First-principles data

According to r2SCAN, Ga5 In1 Sc6 (space group Immm) has an ε′(633 nm) of -1.3 and an absorptive part ε2 of the complex permittivity for 633 nm light of 26.
At the r²SCAN+rVV10 level, C24H20AlCl4P (space group I-4) shows a bulk-to-shear modulus ratio of 2.11, a longitudinal sound velocity vL of 3.60 km/s, a S-wave velocity VS of 1.94 km/s, a mean sound velocity vm of 2.17 km/s, a Debye temperature θD of 287 K and a minimum lattice thermal conductivity of 0.83 W/(m·K).